A surface Ga atom (bonded to 3 N, and to C of the adsorbate; 0.1 Å above the adsorbate-free surface's top heavy atom; one of 2 alike) beside intact adsorbed hexafluorobutadiene on clean GaN(10-10) slab (coverage 1.01 per nm²) was studied in PBEsol ΔSCF on r2SCAN+rVV10 geometries (remark: its lab check passed, but had no case like this; its calibration, in a metal, may not carry over), where its core-level Ga 2p3/2 binding energy (from the vacuum level of the adsorbate-free surface, calibrated to one measured line) equals 1121.74 eV.
A surface Ga atom (bonded to 5 O; 1.7 Å below the adsorbate-free surface's top heavy atom) beside reacted SiCl4 (split into Cl2Si (on O) and 2 × Cl (on Ga)) on bare β-Ga2O3 (010) surface (coverage 0.73 per nm²) was studied in PBEsol ΔSCF on r2SCAN+rVV10 geometries (remark: its lab check passed, but had no case like this; the surface is metastable, as it has a lower form; its calibration, in a metal, may not carry over; other products may be lower), where its core-level Ga 2p3/2 binding energy (from the vacuum level of the adsorbate-free surface, calibrated to one measured line) equals 1123.69 eV.
Within PBEsol ΔSCF on r2SCAN+rVV10 geometries, a Ga atom (in C2H6GaN; bonded to N, and to 2 O of the surface) of the adsorbed product of the step O-Ga(NMe2)2* + H → O-Ga(NMe2)* + HNMe2 (earlier: Ga(NMe2)3 monomer binds at O-H and loses NMe2 as HNMe2) on α-cristobalite SiO2(101) with 4.9 single silanols per nm² (coverage 0.61 per nm²) (remark: its lab check passed, but had no case like this; its calibration, in a metal, may not carry over; the product may have lower forms; about the mean of a spin-split line) is found to have a core-level Ga 2p3/2 binding energy (from the vacuum level of the adsorbate-free surface, calibrated to one measured line) of 1123.18 eV.
A Ga atom (bonded to 3 C, and to As of the surface) of intact adsorbed GaMe3 on clean GaAs(110) slab (coverage 0.74 per nm²) was studied in PBEsol ΔSCF on r2SCAN+rVV10 geometries (remark: its lab check passed, but had no case like this; its calibration, in a metal, may not carry over; at best metastable, as a reacted form is lower), where its core-level Ga 2p3/2 binding energy (from the vacuum level of the adsorbate-free surface, calibrated to one measured line) equals 1120.91 eV.
A Ga atom (bonded to 3 C, and to N of the surface) of intact adsorbed GaMe3 on amorphous Si3N4 with 4.3 F and 4.3 NH per nm² (coverage 0.86 per nm²) was studied in PBEsol ΔSCF on r2SCAN+rVV10 geometries (remark: its lab check passed, but had no case like this; one small patch, and a learned potential made the glass; the surface is metastable, as it has a lower form; its calibration, in a metal, may not carry over), where its core-level Ga 2p3/2 binding energy (from the vacuum level of the adsorbate-free surface, calibrated to one measured line) equals 1120.83 eV.
Within HSE06 ΔSCF on r2SCAN+rVV10 geometries, a Ga atom (bonded to 3 C, and to N of the surface) of intact adsorbed GaEt3 on clean AlN(10-10) slab (coverage 1.08 per nm²) (remark: its lab check passed, but had no case like this; its calibration, in a metal, may not carry over; at best metastable, as a reacted form is lower) is found to have a core-level Ga 2p3/2 binding energy (from the vacuum level of the adsorbate-free surface, calibrated to one measured line) of 1121.79 eV.